First-principles data

Q: What does r²SCAN+rVV10 give for C18H16N2 in P-1?
A: The distance to the next valence band is 0.06 eV.